We ran the study of a defect (r²SCAN+rVV10, against HSE06's band edges) on Sb on the Te site (SbTe) in K2TeCl4 [I4/mmm, tetragonal] and found that its E_f(defect) at E_F = (E_V + E_C)/2 for the most favorable chemical potentials is 1.11 eV.
We ran r²SCAN+U, at the ground state's structure on Ba3SrTa2O9 [P63/m] and found that its Ce(III) 5d level depth below E_C (est.) is 0.66 eV.
We ran r2SCAN on barium orthogermanate [Pna21, orthorhombic] and found that its bulk modulus B is 66 GPa.
When Ta2Mo2O11 [R-3m, rhombohedral] is calculated with DD-RSH-CAM with spin-orbit coupling, the calculated band gap is 5.37 eV.
When Zr5TaC6 [C2/m] is calculated with r²SCAN+rVV10, the bulk modulus B is 252 GPa.
When the (130) surface of Ti3ZnO [Cmcm] is calculated with r2SCAN (remark: on (130), next to Ti and Zn), the r2SCAN energy of H2 fragments coadsorbed on neighboring sites is -1.65 eV.
We ran r²SCAN+rVV10 on HfAu3 [Pmmn, orthorhombic] and found that its enthalpy of formation is -0.52 eV per atom.
When Ta4GaB [Cmcm, orthorhombic] is calculated with r2SCAN, the cell volume per atom is 15.1 Å3/atom.
We ran r²SCAN+rVV10 on Ba15FeP48 [P1, triclinic] (remark: the magnetic order is undecided) and found that its magnetic moment per atom is 0.06 μ_B/atom.
We ran r²SCAN+rVV10 on Tl2CdBr2Cl2 [Ama2, orthorhombic] and found that its hydrogenic acceptor level depth E_A − E_V is 148.2 meV, its effective acceptor Bohr radius a_A is 4.7 Å, its shallow-donor binding energy in the hydrogenic effective-mass approximation is 150.1 meV, its effective donor Bohr radius a_D is 4.7 Å and its ε_static (point-charge screening) is 12.6.
When Pd3Te4 [P-3m1, trigonal] is calculated with r2SCAN, the elastic shear modulus is 25 GPa and the Young's modulus E is 69 GPa.
We ran r2SCAN on BaAu4Zn6 [P-6m2, hexagonal] and found that its crystallographic density D_x is 10.58 g/cm³, its E_hull (compound itself excluded from the hull) is 45 meV per atom, its cohesive energy is 2.57 eV per atom and its total DOS at the Fermi energy is 0.45 per eV per atom.